Calculated properties

Formula	Symmetry	Functional	Remark	net magnetic moment μ [μB/atom]
TaZr6GdO16	P1, no. 1	r2SCAN	the magnetic order is undecided	0.29
Ag2Eu3	R-3, no. 148	r2SCAN	-	4.49
Nb5N6	P3112	r2SCAN	-	0.00
Sn6MgLi2B16N16Se14	P3, no. 143	r2SCAN+rVV10	-	0.00
CaAs2O6	P63/mcm, no. 193	r2SCAN	-	0.00
Yb3AsN	Pnma, no. 62	r2SCAN	-	0.00
AuCs2	R-3m, no. 166	r2SCAN+rVV10	the magnetic order is undecided	0.12
AlMgCaPN4	P31, no. 144	r2SCAN	-	0.00
GaCd2NaTe4	I-42m, no. 121	r2SCAN+rVV10	-	0.00
CsScAu2Sb2	P63/mmc	r2SCAN	-	0.00
HfMg2Te4	P4122, no. 91	r2SCAN+rVV10	-	0.00
Zn2Ge3O8	Pmn21	r2SCAN	-	0.00